r2SCAN gives a neutral O monovacancy in Sr2Sb2O2S3 [C2/m, no. 12] (27 atoms per supercell, pure elements as reference) an E_form of 4.03 eV.
PBEsol predicts that the (001) facet of AgBO2 (silver metaborate) [C2/c, no. 15] (9.5 Å thick film) has an IP of 6.36 eV.